Simulation summary

| crystal | space group | method | result |
|---|---|---|---|
| Rb2Pt3NpS6 | Fmmm | r2SCAN+rVV10 | dNN(Pt–S) 2.35 angstrom; dNN(Np–S) 2.72 angstrom; dNN(Rb–S) 3.23 angstrom |
| IrMg4Ge | C2/c, monoclinic | DFT (r2SCAN) | principal EFG component Vzz at the Ge site 6.32 ×10²¹ V/m²; (Vxx − Vyy)/Vzz at the Ge site 0.15; Ge NQCC (absolute value) 29.9 MHz; frequency of the uppermost Ge NQR line 4.98 MHz |
| CrMgN2 | Pna21, orthorhombic | DFT (r2SCAN) | free-carrier plasma frequency 0.80 eV; rms Fermi velocity ⟨v_F²⟩^(1/2) 1.58 ×10⁵ m/s; ρλ 147 ×10⁻¹⁶ Ω m²; ħω_p,min 0.66 eV; maximum plasma frequency 0.88 eV; best-axis ρλ 126 ×10⁻¹⁶ Ω m² |
| CuPd4La | Cmmm, orthorhombic | DFT (r2SCAN) | free-carrier plasma energy without interband screening 3.83 eV; minimum unscreened ħω_p over polarizations 3.36 eV; first (lowest) plasmon energy 7.35 eV; fraction of incident sunlight absorbed by an opaque specimen 42 %; luminous transmittance T_lum for a 10 nm thin film 20 %; spectral extent of optical hyperbolicity 0.00 eV |